Computed values

Compound & Symmetry & System & expt. & Method & Remark & Result \\
\hline
ruthenium iridium oxide RuIr$_{3}$O$_{8}$ & Immm, No. 71 & - & - & r2SCAN & - & bulk modulus 289 GPa \\
copper(I) sulfide (Cu$_{2}$S) & P6$_{3}$22, No. 182 & - & Cu2S (P21/c): band gap = 1.2 eV (indirect) & HSE06 & - & calculated band gap 0.0 eV \\
Mg32TeSe25S6 & P-6m2 & (11-21) surface & - & r2SCAN & - & surface energy 0.6 J/m² \\
ZnAl$_{2}$P$_{4}$H$_{4}$ & I-4, No. 82 & carriers: holes & - & HSE06 with spin-orbit coupling where it matters, averaged at 300 K, over all directions & - & mean hole mass in HSE06 0.78 mₑ \\
Ba$_{3}$Hf$_{2}$TaNbO$_{12}$ & Cm, No. 8 & - & - & HSE06 (on a learned potential's structures, which DFT didn't relax again where its forces were small, with any size correction from that potential's own relaxations, and in HSE06's lattice) & here with no correction for the supercell's size & migration barrier for interstitial Cu along the easiest path, by HSE06 0.35 eV \\
ordered CaSn$_{0.5}$Ge$_{0.5}$Te$_{2}$ & R-3m, No. 166 & - & - & r2SCAN & - & bulk modulus 43 GPa \\
Sc$_{2}$SeS$_{2}$ & Immm, No. 71 & - & - & HSE06 & - & energy of formation -2.1 eV per atom \\
alpha′-tetraphosphorus triselenide & - & - & - & r2SCAN+rVV10 & - & energy of formation 0.0 eV per atom \\
PrC₁₂Br₂ & Pmm2, orthorhombic & - & - & r2SCAN+rVV10 & 4f moments left out & net moment 0.0 μB per atom \\
IrSn2 & Fm-3m & (111) surface, slab: large & - & r2SCAN & - & adsorption energy of H by r2SCAN -0.36 eV; adsorption energy of CO by r2SCAN -1.54 eV; adsorption energy of H less that of CO by r2SCAN 1.18 eV \\
magnesium palladium selenide MgPdSe$_{2}$ & P4$_{2}$/mmc, No. 131 & - & - & r2SCAN & - & density 4.95 g/cm³; energy above competing phases 155 meV/atom; cohesive energy 3.49 eV/atom \\
Ag$_{2}$Hg$_{2}$SiSe$_{3}$S$_{2}$ & C2, No. 5 & - & - & G0W0 with spin-orbit coupling & - & calculated band gap 1.2 eV \\
La$_{2}$IrAg intermetallic & P2$_{1}$/m, No. 11 & (0 0 1) facet, sites: 1 & - & RPA, on RPBE's structures & - & adsorption energy of H in the RPA -0.45 eV \\
ScMnSi & Pnma & - & - & r2SCAN & - & bulk modulus 91 GPa \\
CsRb$_{5}$BaBi$_{4}$Zr$_{4}$O$_{18}$ & P2/m, No. 10 & - & - & r2SCAN & - & shear modulus 38 GPa; Young's modulus 93 GPa \\
La$_{3}$Tm$_{2}$Ru$_{2}$ intermetallic & C2/c, No. 15 & - & - & r2SCAN & - & energy of formation -0.3 eV per atom \\